{"compound": "gas-phase reaction SbH2(iPr) → SbH + C3H8", "method": "CCSD(T)//PBE0-D3(BJ)", "remark": "not checked against measurements", "reaction enthalpy at 298 K [kJ/mol]": 63.3}
{"compound": "sigma-5 (310)[001] symmetric tilt grain boundary in fcc Cu with In impurity", "system": "0.81 nm² per solute atom", "method": "RPBE", "remark": "only its sign in r2SCAN was checked against measurements", "Rice-Wang change in work of separation per solute atom, solute left in its as-cleaved position (negative if embrittling) [eV]": -0.08}
{"compound": "monoclinic HfO2", "system": "point defect Fe(i), charge +2, spin 2, about Ci symmetry, nucleus: Hf with 7 O at 2.03 to 2.24 Å, 3.79 Å from the atom with the most spin, mean of 2 alike", "method": "PBEsol on HSE06 geometries", "net unpaired spin inside the atomic Voronoi polyhedron [electrons]": 0.007}
{"compound": "amorphous SiO2 with 4.1×10¹⁴ OH/cm²", "system": "H2O adsorbed on a full inhibitor layer of methanesulfonic acid (bound by MeSO3H + OH* → CH3SO3* + H2O; 3.4 per nm²), 1.45 nm² supercell", "method": "rev-vdW-DF2//r²SCAN+rVV10", "remark": "r2SCAN+rVV10 missed its lab check on layers' densities and losses; one patch of a glass that a learned potential made; the slab has a lower form", "energy change on adsorption of the intact molecule (negative if bound) [eV]": -0.54}
{"compound": "In replacing one Si atom at a depth of 3.1 Å in Ni-terminated δ-Ni2Si(100)", "system": "unit cell with b < a < c", "method": "r²SCAN+rVV10 on rescaled rev-vdW-DF2 geometries", "remark": "the same calculation in rev-vdW-DF2 missed its lab check on pure metals", "E_seg (vs. equivalent site 3.5 Å deep, negative when this site is preferred) [eV]": 0.07}
{"compound": "*MoO2(NH2)Br → *MoO2Br + *NH2 on β-Mo2N(001) (Mo/N-terminated)", "method": "rev-vdW-DF2", "remark": "this method puts whole depositions too far uphill", "ΔE of reaction with adsorbates at infinite separation [eV]": 0.77}
{"compound": "amorphous Si3N4 film surface with NH2 and NH site densities of 4.3 and 4.3 nm⁻², respectively", "system": "reaction N-H* + Mo(NMe2)4 → N-Mo(NMe2)3* + HNMe2 (Mo(NMe2)4 = tetrakis(dimethylamido)molybdenum) at a full inhibitor layer of acetylacetone (enol) (bound by Hacac + NH2* → C5H7O2* + NH3; 3.4 per nm²), cell footprint 1.16 nm², gas pressure set to 10 Pa", "method": "transition-state theory on HSE06-D3(BJ)//r²SCAN+rVV10", "remark": "not checked against measurements; from a constrained structure, not a true saddle; its edge-sharing tetrahedra may be unusually reactive; its electronic state is in doubt; one patch of a glass that a learned potential made; the slab has a lower form; with estimated vibrations", "base-10 logarithm of the unimolecular rate constant from the adsorbed state in s⁻¹ at 250 °C": -59.5}
{"compound": "gas-phase dissociative ionization e⁻ + GaCl(NEt2) → Ga(NEt2)⁺ + Cl + 2 e⁻", "method": "PBE0-D3(BJ)//ωB97X-D3(BJ)", "remark": "not checked against measurements", "thermodynamic threshold (T = 0 K) [eV]": 9.65}
{"compound": "amorphous TiO2 with 4.1×10¹⁴ OH/cm²", "system": "reaction O-[C3H9Si]* + MoO2Cl2 → O-MoOCl2(O[C3H9Si])* at a full inhibitor layer of (dimethylamino)trimethylsilane (bound by SiMe3(NMe2) + H* → SiC3H9* + C2H7N; 3.4 per nm²), 1.46 nm² supercell", "method": "optB88-vdW//r²SCAN+rVV10", "remark": "not checked against measurements; one patch of a glass that a learned potential made", "transition-state energy relative to the separated reactants [eV]": 0.68, "energy barrier with respect to the adsorbed state [eV]": 1.29, "adsorbed-product state energy with respect to the isolated reactants [eV]": -0.61}
{"compound": "gas-phase reaction MoOBr3 → MoOBr2 + Br", "method": "ωB97M-V//PBE0-D3(BJ)", "remark": "not checked against measurements", "reaction enthalpy at 298 K [kJ/mol]": 244.7}
{"compound": "first transition state in the aqueous cleavage of the Si-O bond of Si(OH)2-O in the ring Si(OH)2O(Si(OH)2O)3 (a cluster model of SiO2) by water (helped by H3PO4)", "system": "3 further explicit waters, etchant at 1 mol/L, associative path; at this point: Si-O forms", "method": "ωB97M-V/SMD//B3LYP-D4", "Wiberg bond order between the central Si and the leaving O": 0.60, "charge of the central Si in Knizia's intrinsic atomic orbital scheme [e]": 1.91, "IAO partial charge of the leaving oxygen atom [e]": -1.01, "forming-bond Si–O Wiberg index": 0.21}
{"compound": "tetragonal (P42/nmc) Hf0.5Zr0.5O2 with Dy on 6.25% of the cation sites and compensating vacancies on 1.56% of the O sites", "system": "stress-free, one quasi-random Hf15Zr15Dy2O63 cell", "method": "DFT-r2SCAN", "remark": "the same calculation in r2SCAN+rVV10 missed its lab check", "total energy difference with respect to the polar Pca2_1 polymorph [meV per formula unit]": 24.5}
{"compound": "the aqueous cleavage of the Si-N bond of Si(OSiH3)2(NH2)-NHSiH3 (a cluster model of silicon oxynitride) by F⁻", "system": "3 further explicit waters, etchant at 1 mol/L, associative path", "method": "LC-ωPBE-D3(BJ)/SMD//B3LYP-D4", "remark": "this method missed its lab check; in ωB97M-V/SMD it lies below a neighboring minimum, so is no barrier from that side", "fourth transition-state free energy with respect to infinitely separated reactants (hydrogen transfer, 25 °C) [kJ/mol]": 51.1, "ΔG(TS5) vs. separated reactants (H transfer, 25 °C) [kJ/mol]": 59.0}
{"compound": "glassy InGaZnO4", "system": "H atom (neighbours Ga at 1.59 Å (which has 3 O), Zn at 2.18 Å (4 O); nearest O at 2.60 and 2.64 Å) at an O vacancy holding two H (charge 0; as two H on metals; the missing O was bonded to 1 In, 1 Ga and 1 Zn; nearest metals Ga at 1.9 Å, Zn at 2.3 Å, In at 2.5 Å, Ga at 2.8 Å and Ga at 3.1 Å)", "method": "LAK on r²SCAN geometries", "remark": "such values missed their lab check, which had only other elements; a learned potential made the glass; includes a lasting rearrangement of the glass", "²H C_Q [MHz]": 0.071, "EFG asymmetry parameter η": 0.16}
{"compound": "hexafluoroacetylacetone (enol) adsorbed on bare β-Ga2O3(010)", "system": "coverage 0.73 × 10¹⁴ cm⁻², molecular state", "method": "r²SCAN+rVV10", "remark": "the surface is metastable, as it has a lower form; at best metastable, as a reacted form is lower in r2SCAN+rVV10; a bond of the surface opens", "shortest adsorbate–surface O–Ga distance [angstrom]": 1.85, "shortest adsorbate–surface C–O distance [angstrom]": 1.38, "largest change in C–O bond distance upon adsorption [angstrom]": 0.192, "largest change in d(C–C) from the free to the adsorbed molecule [angstrom]": 0.084, "largest change in C–F bond distance upon adsorption [angstrom]": 0.068}
{"compound": "single gas-phase pair of neutral Ar and Sr atoms", "system": "spin treatment: unrestricted, state: lowest found", "method": "scalar-relativistic r²SCAN", "expectation value of S² at a separation of 1.2 Å": 2.03, "expectation value of S² at a separation of 1.3 Å": 0.00, "expectation value of S² at a separation of 1.4 Å": 0.00, "expectation value of S² at a separation of 1.5 Å": 0.00, "expectation value of S² at a separation of 1.6 Å": 0.00, "expectation value of S² at a separation of 1.8 Å": 0.00}